{"compound": "vanadium(III) oxide bromide", "system": "substitutional Cl impurity at the O site in a sheet, doped with 25% chlorine", "method": "DFT-PBE", "density of electronic states g(E) within roughly 0.4 eV on either side of the Fermi level [states/eV per atom]": 0.595, "spin polarization P close to the Fermi level [%]": 99.01, "total spin magnetic moment of the cell [Bohr magnetons]": 9, "maximum local spin moment [Bohr magnetons]": 2.336}
{"compound": "rocksalt scandium monocarbide", "method": "DFT-PBEsol", "density of electronic states g(E) within roughly 0.4 eV on either side of the Fermi level [states/eV per atom]": 0.699, "maximum phonon frequency at Γ (simulation cell) [cm-1]": 477.2}
{"compound": "trigonal Hf3ZrMn8", "space_group": "P3m1", "method": "DFT-PBEsol", "remark": "doubtful: a missing or small moment may come from starting with too little spin, or none", "density of electronic states g(E) within roughly 0.4 eV on either side of the Fermi level [states/eV per atom]": 1.337}
{"compound": "cubic LiAg7", "space_group": "Fm-3m", "system": "substitutional Ni impurity at the Ag site (next to 12 Ag), site fraction 1/28", "method": "DFT-PBEsol", "density of electronic states g(E) within roughly 0.4 eV on either side of the Fermi level [states/eV per atom]": 0.311}
{"compound": "rhombohedral Ta2WCo9", "space_group": "R-3m", "method": "DFT-PBEsol", "density of electronic states g(E) within roughly 0.4 eV on either side of the Fermi level [states/eV per atom]": 0.929}
{"compound": "α-zirconium monosilicide", "space_group": "Pnma", "method": "DFT-r2SCAN", "density of electronic states g(E) within roughly 0.4 eV on either side of the Fermi level [states/eV per atom]": 0.287}
{"compound": "rutile-type rhodium(IV) oxide", "system": "substitutional F impurity at the O site, doped with 25% fluorine", "method": "LDA (VWN)", "remark": "doubtful: the average over energy may be far from the value at the Fermi level itself, and can even change the other way", "density of electronic states g(E) within roughly 0.4 eV on either side of the Fermi level [states/eV per atom]": 0.584}
{"compound": "orthorhombic ZrTiSi4", "space_group": "Amm2", "method": "DFT-PBEsol", "density of electronic states g(E) within roughly 0.4 eV on either side of the Fermi level [states/eV per atom]": 0.277}
{"compound": "TaWCN", "space_group": "Pmm2", "method": "DFT-PBE", "density of electronic states g(E) within roughly 0.4 eV on either side of the Fermi level [states/eV per atom]": 0.094}
{"compound": "orthorhombic niobium(III) nitride", "space_group": "Amm2", "system": "at a (11-20) biaxial strain of -0.75%", "method": "DFT-PBE", "density of electronic states g(E) within roughly 0.4 eV on either side of the Fermi level [states/eV per atom]": 0.132}
{"compound": "trigonal PtSSe", "space_group": "P-3m1", "system": "neutral native Pt interstitial, calculated in a cell of 24 atoms", "method": "PBE+D3(BJ)", "density of electronic states g(E) within roughly 0.4 eV on either side of the Fermi level [states/eV per atom]": 0.320}
{"compound": "hexagonal copper monoxide", "space_group": "P63mc", "method": "DFT (LDA)", "density of electronic states g(E) within roughly 0.4 eV on either side of the Fermi level [states/eV per atom]": 0.997}
{"compound": "Hf2TiN3", "space_group": "R32", "method": "DFT-PBE", "density of electronic states g(E) within roughly 0.4 eV on either side of the Fermi level [states/eV per atom]": 0.676}
{"compound": "rhombohedral In4NPAs2", "space_group": "R3m", "system": "neutral As monovacancy (site 1 of 2), calculated in a cell of 32 atoms", "method": "DFT-PBEsol", "density of electronic states g(E) within roughly 0.4 eV on either side of the Fermi level [states/eV per atom]": 0.155}
{"compound": "TaZrCN", "space_group": "P4/mmm", "system": "O substituting for N, 1 in 8", "method": "DFT-PBEsol", "density of electronic states g(E) within roughly 0.4 eV on either side of the Fermi level [states/eV per atom]": 0.326}
{"compound": "tetragonal Ge3Sn", "space_group": "P-4m2", "system": "neutral native Sn interstitial, calculated in a cell of 32 atoms", "method": "DFT-PBEsol", "remark": "doubtful: a label or description may not fit the structure that was computed", "density of electronic states g(E) within roughly 0.4 eV on either side of the Fermi level [states/eV per atom]": 0.124}
{"compound": "trigonal Ga3AlN3As", "space_group": "P3m1", "system": "neutral native N interstitial, calculated in a cell of 48 atoms", "method": "DFT-PBEsol", "density of electronic states g(E) within roughly 0.4 eV on either side of the Fermi level [states/eV per atom]": 0.121}
{"compound": "ZrSnSe4", "space_group": "P2/m", "system": "In substituting for Sn, under -3% of biaxial strain in the (100) plane ({0001} on the underlying hexagonal axes), 1 in 4", "method": "PBE+D3(BJ)", "remark": "doubtful", "density of electronic states g(E) within roughly 0.4 eV on either side of the Fermi level [states/eV per atom]": 0.284}
{"compound": "tetragonal WSi2", "space_group": "I4/mmm", "system": "Mo substituting for W, under -1.2% of biaxial strain in the (001) plane, 1 in 9", "method": "rev-vdW-DF2", "density of electronic states g(E) within roughly 0.4 eV on either side of the Fermi level [states/eV per atom]": 0.139}
{"compound": "trigonal HfZrS3Te", "space_group": "P3m1", "system": "neutral Zr monovacancy, calculated in a cell of 24 atoms", "method": "r²SCAN+rVV10", "density of electronic states g(E) within roughly 0.4 eV on either side of the Fermi level [states/eV per atom]": 0.181}
{"compound": "hexagonal ZrTi5", "space_group": "P-6m2", "method": "AM05", "density of electronic states g(E) within roughly 0.4 eV on either side of the Fermi level [states/eV per atom]": 1.215}
{"compound": "trigonal Hf2ZrTiSe8", "space_group": "P-3m1", "system": "substitutional Bi impurity at the Se site (site 3 of 4), doped with 12.5% bismuth", "method": "DFT (LDA)", "density of electronic states g(E) within roughly 0.4 eV on either side of the Fermi level [states/eV per atom]": 0.304}
{"compound": "rhombohedral CdSiH6", "space_group": "R-3", "system": "neutral Cd monovacancy, calculated in a cell of 32 atoms", "method": "DFT-PBE", "density of electronic states g(E) within roughly 0.4 eV on either side of the Fermi level [states/eV per atom]": 0.148}
{"compound": "trigonal Mn9Ag2IrN3", "space_group": "P-3m1", "method": "PBE+rVV10L", "density of electronic states g(E) within roughly 0.4 eV on either side of the Fermi level [states/eV per atom]": 0.770, "spin polarization P close to the Fermi level [%]": 17.22, "maximum local spin moment [Bohr magnetons]": 3.142}